Formula  Space group  System  Functional  Remark  Result
the reaction Al(N(CH3)2)* + H* → Al* + HN(CH3)2* on Al/Rh-terminated RhAl(110)  -  -  harmonic transition-state theory on rev-vdW-DF2  this method missed its lab check on barriers; the saddle is only one stage's, and another may be higher; DFT didn't follow the whole path  common logarithm of the rate constant of the forward reaction in s⁻¹ per site, at 200 °C and unit coverages -0.1; common logarithm of the rate constant of the forward reaction in s⁻¹ per site, at 300 °C and unit coverages 2.1; common logarithm of the rate constant of the forward reaction in s⁻¹ per site, at 400 °C and unit coverages 3.6; log10 of the reverse rate coefficient in s⁻¹ per surface site at 300 °C, for unit coverages of the reacting species 10.8
cubic NiAl  Pm$\bar{3}$m, no. 221  one S atom captured by the Al monovacancy, S neighbouring 8 Ni and 6 Al, vacancy creation included, S from H$_{2}$S precursor giving off H$_{2}$, Al removed to its elemental phase  r²SCAN+rVV10 on rescaled r²SCAN geometries  not checked against measurements  solution energy without ZPE correction 2.76 eV; ΔE$_{sol}$ (with r2SCAN ZPE correction) 2.63 eV
gaseous ZnCl2(CO)  -  -  PBE0-D3(BJ)  -  Zn-Cl internuclear separation (center-ligand) 2.092 Å; Zn-C internuclear separation (center-ligand) 2.486 Å; q(Zn) of the central atom, IAO 1.35 e; QTAIM charge on the central Zn 1.12 e
wz-AlN:Ca,Si with 16.7% Ca and 16.7% Si as percentages of all cation sites  -  (0001) film, +3% epitaxial strain, one Al$_{32}$Ca$_{8}$Si$_{8}$N$_{48}$ SQS supercell  HSE06 on r²SCAN+rVV10 geometries  this method missed its lab check  computed electronic band gap (counting any defect levels) 3.41 eV
Si0.5Ge0.5(100), with OH on each dimer's Si and H on its Ge, on alternate sides of the row  -  removal of one surface atom as Si(g), 1.23 nm² supercell  RPBE//r²SCAN+rVV10  not checked against measurements; an upper bound; one random arrangement of the alloy  lowest-energy removal cost among the sites examined, any ligands taken off the surface 5.66 eV
InGaZnO$_{4}$ with an amorphous structure  -  In atom (with a share of the trapped electrons; neighbours O at 2.17, 2.19, 2.26, 2.30 and 2.31 Å; nearest metal In at 2.97 Å; 3.21 Å from the defect) at interstitial H (charge -1; as a hydroxyl; nearest metals Ga at 2.5 Å, Ga at 2.5 Å, Ga at 2.8 Å, Ga at 2.9 Å and In at 3.0 Å)  HSE06 ΔSCF on r²SCAN geometries  not checked against measurements; a learned potential made the glass; metals trap two of the electrons, and in HSE06 such forms are almost never as stable as charge +1; includes a lasting rearrangement of the glass; without the cell's charged background, about 0.2 eV higher per unit of positive charge  In 3d core-level binding energy shift relative to the In average in the defect-free film -0.18 eV
cubic Si  Fd$\bar{3}$m, no. 227  γ-line for a rigid shift of 1/2[1$\bar{1}$0] on the (111) plane, on the shuffle plane  LDA on r²SCAN geometries  not checked against measurements  γ$_{us}$ (normal relaxation only) 1512 mJ/m²
near-interface oxygen vacancy in a-HfO$_{2}$/a-In$_{2}$O$_{3}$  -  with the Fermi level at the a-In$_{2}$O$_{3}$ VBM and O$_{2}$ molecules as reference state, 0.5 Å into a-In$_{2}$O$_{3}$ from interface 2, bonds to 1 hafnium and 2 indium  HSE06  one site in one model; not checked against measurements  defect formation energy in charge state +1 1.18 eV; defect formation energy in charge state 0 3.58 eV
free-standing α-Al$_{2}$O$_{3}$(11$\bar{2}$0) thin film (corundum, R$\bar{3}$c, 2 cation layers)  -  indices based on a 4.8 × 4.8 × 13.0 Å unit cell, bare surfaces  one-shot HSE06 on r²SCAN+rVV10 orbitals and geometries  this method missed its lab check; it may have no barrier to the lower form; only metastable; the k-mesh can miss a band edge  E$_{vac}$ − E$_{VBM}$(bulk) averaged over both surfaces 9.24 eV
α-cristobalite SiO$_{2}$(101) bearing 4.9 single silanols per nm², after substitution of 1.2 OH per nm² by F  -  reaction OH(surface) + HF(g) → F(surface) + H2O(g), 1.63 nm² supercell  rev-vdW-DF2//r²SCAN+rVV10  not checked against measurements  mean ΔE$_{rxn}$ from zero up to this coverage -0.32 eV; average ΔE of reaction over the coverage range from 0.6 per nm² to the present coverage -0.32 eV
perovskite BaTiO3 with 2 Y for Ba and 1 Ba vacancy in 8 formula units  -  lowest arrangement found, stress-free, space group P4mm, pseudocubic axes a ≤ b ≤ c  LDA  the same calculation in PBEsol on the r2SCAN+rVV10 structure missed its lab check; functionals give different forms of the perovskite cell  a-axis high-frequency permittivity ε$_{∞}$ 6.09; relative permittivity at optical frequencies for E ∥ b 6.09; clamped-ion dielectric constant in the c direction 5.21
reconstructed fluorinated wurtzite ZnO(10$\bar{1}$0) surface bearing F, after replacement of 1.5 O atoms per nm² with 2 F each  -  removal of one surface atom as ZnF2(g), 1.34 nm² supercell  RPBE//r²SCAN+rVV10  not checked against measurements; a rebuilt layer, which a real surface needn't reach; an upper bound  lowest-energy removal cost among the sites examined, any ligands taken off the surface 1.75 eV
Ru  P63/mmc  jump of one host Ru atom into a neighboring Ru vacancy, 2.7 Å jump with fractional vector 1, 1, 0  LAK + a wind-force scattering model  the same calculation in r2SCAN missed its lab check; its sign is often wrong in transition metals  electron-wind parameter K = ρZ_wind for I ∥ jump vector, counted negative when the wind drives the atom along the electron flow 132 μΩ·cm
bare (110)-oriented molybdenum surface  -  N atom (bonded to 2 H and N, and to Mo of the surface; one of 2 alike) of intact adsorbed N2H4, surface concentration Γ = 0.89 nm⁻²  r²SCAN+rVV10  -  bonded N–H distance 1.02 Å; N–N bond length 1.46 Å; N–Mo(surf) bond length 2.29 Å; z − z(top heavy atom of the adsorbate-free surface) 2.3 Å
W (110), bare  -  reaction Mo(C6H6)2 → C12H11Mo* + H* (by C-H scission) at a full inhibitor layer of bis(dimethylamino)dimethylsilane (bound by SiMe2(NMe2)2 → SiC4H12N* + C2H6N*; 1.3 per nm²), surface cell area 1.48 nm²  r²SCAN+rVV10  not checked against measurements; the inhibitors move aside, over an unknown barrier  transition-state energy relative to the adsorbed state 1.13 eV
antipolar orthorhombic (Pbca) ZrO$_{2}$ co-doped with 3.12 cat.% Y and 3.12 cat.% Ta  -  zero external stress, random alloy modelled by one Zr$_{30}$YTaO$_{64}$ SQS  HSE06 on r²SCAN+rVV10 geometries  not checked against measurements  highest occupied state relative to that of the ferroelectric Pca2_1 phase (anion alignment) -0.13 eV; ΔE$_{C}$ relative to the polar Pca21 phase (aligned at the anions) -0.12 eV
BH2F adsorbed on Ir(211)  -  -  detailed balance with unit sticking on r²SCAN+rVV10//rev-vdW-DF2  the same calculation in rev-vdW-DF2 missed its lab check on binding energies; a bond is so stretched that an adsorbate may be little more than its pieces; some starts fell apart, so it may be short-lived  log10 of the desorption rate constant in s⁻¹ at 200 °C -1.0; log10 of the desorption rate constant in s⁻¹ at 300 °C 2.0; log10 of the desorption rate constant in s⁻¹ at 400 °C 4.1
hexagonal SiC  P6$_{3}$mc, no. 186  substitutional Ge on the Si site at the (4,4) quadruple Shockley stacking fault on the (0001) plane, 4H polytype, Zhdanov notation read towards the Si face, charge state 0  r²SCAN (VASP)  -  Bader charge of Ge at the site nearest the fault plane 1.5 e; distance from Ge on the site closest to the fault plane to its nearest C neighbor 1.955 Å; off-center displacement of Ge at the site closest to the fault plane 0.00 Å; Bader charge of Ge far from the fault 1.5 e; shortest Ge–C bond length far from the fault 1.955 Å; off-center displacement of Ge far from the fault 0.00 Å
bixbyite In2O3  Ia-3  Pd on In's site, in its lowest form at each charge  HSE06  not checked against measurements  min eig(P$_{ij}$), elastic dipole tensor, q = +1, E$_{F}$ − E$_{VBM}$ = 0 (positive for expansion) -7.7 eV; intermediate principal value of the force dipole tensor (elastic dipole, positive for dilation of the crystal) in the +1 charge state, E$_{F}$ at the valence band top -7.7 eV; most positive principal value of the elastic dipole tensor for charge state +1, Fermi level pinned at the VBM (positive for an expansive defect) -5.9 eV
(2×1)-reconstructed Ge(100) surface with each dimer atom capped by a single H  -  etch step (*Ge)2(*GeH)GeH + HF(g) + H2O(g) → (*Ge)(*GeH)GeHF + *GeH + H2O(g) (HF breaking the Ge-Ge back bond, with H2O as the proton's relay), cell area 1.28 nm²  r²SCAN+rVV10  its k-points omit Γ, so the gap may be too wide  lowest unoccupied eigenvalue of the reacted slab, referenced to the vacuum level, with no gas-phase products present -3.79 eV
the gas-phase reaction Hf(CH3O)(MeCp)2(CH3) + C6H5OH → Hf(OC6H5)(CH3O)(MeCp)(CH3) + MeCpH  -  second reactant: a molecular model of a phenolic hydroxyl; surface modeled: an oxidised carbon mask, or a resist; MeCpH: 1-methylcyclopentadiene  ωB97X-D3(BJ)  -  activation entropy at 298 K and 1 bar relative to the separated reactants on the singlet surface -187.9 J/(mol K); zero-point energy correction to the activation enthalpy from separated reactants (singlet pathway) -13.4 kJ/mol
Si(OSiH$_{3}$)$_{3}$-Cl + HF$_{2}$⁻ (aqueous Si–Cl cleavage, cluster model of residual Cl in SiO$_{2}$)  -  microsolvated by 3 extra waters, 1 mol/L etchant, associative route  LC-ωPBE-D3(BJ)/SMD//B3LYP-D4  this method missed its lab check  Gibbs free energy barrier at 25 °C (largest rise from the reactants or any preceding minimum) 49.7 kJ/mol; base-10 logarithm of the per-bond Eyring rate in s⁻¹ at 25 °C and an etchant concentration of 1 mol L⁻¹ 4.1
the reaction SiH2Cl* → SiH2* + Cl* on Si-terminated TaSi2(10-12)  -  -  rev-vdW-DF2  -  silicon-chlorine distance in the activated complex (bond being broken) 2.25 Å; abs(ν$_{imag}$) at the TS, rigid slab 36 cm^-1; Bader charge on the adsorbate in the transition state (net) -0.54 e; ΔE$_{ZPE}$‡ for the forward reaction 0.02 eV
I41/amd TiO$_{2}$ (anatase) as a freestanding (001) slab 3 cation layers thick  -  bare surfaces  r²SCAN+rVV10  not checked against measurements  layer-averaged cation Bader charge (cation layer 1 from the surface, mean of top and bottom) 2.28 e; layer-averaged cation Bader charge (cation layer 2 from the surface, mean of top and bottom) 2.35 e
[Ru(H$_{2}$O)$_{6}$]³⁺(aq) + N$_{2}$H$_{4}$(aq) ⇌ [Ru(N$_{2}$H$_{4}$)(H$_{2}$O)$_{5}$]³⁺(aq) + H$_{2}$O  -  ligand, in any protonation state: hydrazine  ωB97M-V/SMD//B3LYP-D4 with no outer waters  this method missed its lab check; the method's mean absolute error on like measurements is 8.1 log units  common logarithm of the equilibrium binding constant at 25 °C 13.0; standard Gibbs energy of reaction (Δ$_{r}$G°) at 25 °C -74.0 kJ/mol
one magnesium atom adsorbed on a graphene sheet  -  -  r²SCAN+rVV10  -  shortest distance to an C atom at the most stable adsorption site 3.85 Å; adatom height at the lowest-energy site, relative to the outermost atom of the clean surface 3.57 Å; Bader charge q in the most favorable site 0.06 e; adatom local spin magnetic moment, magnitude, by Hirshfeld analysis at the energetically most favourable site 0.00 μB
gas-phase dissociative ionization e⁻ + NHiPr → NiPr + H⁺ + 2 e⁻  -  parent molecule: isopropylaminyl radical  r²SCAN-D4//ωB97X-D3(BJ)  not checked against measurements  thermodynamic threshold (T = 0 K) 17.17 eV
a free-standing (0001) film of 2 cation layers cut from wurtzite (P63mc) GaN  -  bare, faces named by its polarization as cut  one-shot HSE06 on r²SCAN+rVV10 orbitals and geometries  not checked against measurements; the film left that phase as it relaxed, and what it became depends on the search  surface excess energy per unit area relative to the parent crystal, averaged over both sides 1.219 J m⁻²; total energy with respect to the bulk wurtzite structure (space group P63mc) 668.5 meV per cation
wurtzite AlN with Mg on 8.33% of the cation sites and Hf on 8.33% of the cation sites  -  stress-free, one quasi-random Al40Mg4Hf4N48 cell, single domain  LDA  the same calculation in r2SCAN+rVV10 missed its lab check  piezoelectric coefficient d$_{33}$ 10.6 pm/V; piezoelectric coefficient d$_{31}$ -4.1 pm/V; piezoelectric coefficient d$_{15}$ -3.3 pm/V; film piezoelectric modulus d33,f under substrate clamping, along c 7.14 pm/V
tetragonal TiAl$_{3}$  I4/mmm, no. 139  Ag$_{Ti}$  optB86b-vdW on r²SCAN geometries  not checked against measurements  solution energy of Ag relative to bulk Ag and bulk Ti 2.00 eV
ionizing electron–MoCl(CO)$_{3}$ collision in the gas phase that yields the MoCl(CO)$_{2}$ cation, a neutral CO fragment and 2 free electrons  -  -  r²SCAN-D4//ωB97X-D3(BJ)  not checked against measurements; a ground state's spin is unsure  thermodynamic threshold (T = 0 K) 10.06 eV
the gas-phase reaction Ir(thd)(C2H4)2 + NH3 → Ir(NH2)(C2H4)2 + Hthd  -  thd: 2,2,6,6-tetramethyl-3,5-heptanedionato  ωB97M(2)//PBE0-D3(BJ)  not checked against measurements  enthalpy change of the reaction at 298 K 182.8 kJ/mol